PBEsol+DMFT gives Au3 Mo1 Zn2 [P4/mmm, No. 123] a largest lasting moment of a d shell in the paramagnet of 0.225 μB, a largest instantaneous moment of a d shell of 1.842 μB and a mass enhancement of the quasiparticles of 1.135.
LAK predicts that LaAlF6 [Fm-3m] has a volume of 17.9 Å³ per atom.
In experiments on unstrained BaSi2 (orthorhombic), the band gap is 1.3 eV (polycrystal, resistivity vs temperature). evGW0@r2SCAN predicts that cubic barium disilicide (+0.5% [001] uniaxial strain) (remark: doubtful) has a theoretical band gap of 0.31 eV.
PET-OMat-S (machine-learned potential) gives ZrTi3Pd2 [Amm2] a formation energy of -0.44 eV per atom.
AM05 gives Al2 Pd1 Zr2 [P4/mbm, No. 127] a density of states within about 0.2 eV of the Fermi level of 0.458 states/eV per atom.
r2SCAN+rVV10 predicts that ordered CdS0.25Se0.25Te0.5 [R3m, No. 160] (remark: doubtful: it includes the strain energy of another functional's geometry) has a formation energy of -0.60 eV per atom.
r2SCAN meta-GGA gives Al1 Cu1 Ga1 O4 [Imma, No. 74] a mean distance to the nearest neighbour of 1.924 Å, a lattice constant a of 5.832 Å, a lattice constant b of 5.989 Å, a lattice constant c of 7.837 Å, a mean distance from Al to its 6 nearest neighbours of 1.918 Å and a mean distance from Ga to its 6 nearest neighbours of 1.982 Å.
PET-OMAD-S (machine-learned potential) predicts that Na2MgZnAs2 [P-4m2] has a volume of 21.6 Å³ per atom.
PET-OMAD-S+D3(BJ) (machine-learned potential) gives KGaGeSe4 [I-4] a shear modulus (Hill average) of 10.03 GPa, a Young's modulus (Hill average) of 25.85 GPa, an elastic constant C11 of 42.03 GPa, an elastic constant C12 of 12.88 GPa, an elastic constant C13 of 12.98 GPa and an elastic constant C33 of 26.52 GPa.
r2SCAN meta-GGA gives Al4 Ge1 Ir5 [P4/mmm, No. 123] (+1% [110] uniaxial strain) a lowest optical phonon at the zone centre (negative if imaginary) of 17.56 cm⁻¹.
rSCAN predicts that Cu2 In1 Sr2 [Immm, No. 71] (remark: doubtful: it includes the strain energy of another functional's geometry) has a formation energy of -0.22 eV per atom.
DFT (PBEsol) gives Au2 Ga1 Ti3 [P4/mmm, No. 123] (fixed Ti3Pt2Ga cell) (remark: doubtful) a Drude plasma energy (along c) of 3.227 eV.
PBEsol+DMFT gives vanadium monoselenide [P-6m2, No. 187] (fixed TiSe cell) a largest lasting moment of a d shell in the paramagnet of 1.332 μB, a largest instantaneous moment of a d shell of 2.355 μB and a mass enhancement of the quasiparticles of 2.293.
r2SCAN meta-GGA predicts that Al1 Ga2 Y6 Zn3 [Immm, No. 71] (+3.6% [001] uniaxial strain) has a volume of 23.3 Å³ per atom.
HISS predicts that TiNb2RuN2 [Imm2] (on the lattice of TiMo2RuN2) has a density of states within about 0.2 eV of the Fermi level of 0.275 states/eV per atom.
DFT (PBEsol) predicts that Mg4 Pd1 Rh1 [P4/mmm, No. 123] has an elastic constant C33 of 63.47 GPa, an elastic constant C44 of 61.98 GPa, a Poisson's ratio (Hill average) of 0.262, a longitudinal speed of sound in a polycrystal of 4.871 km/s, a transverse speed of sound in a polycrystal of 2.767 km/s and an elastic Debye temperature of 354.7 K.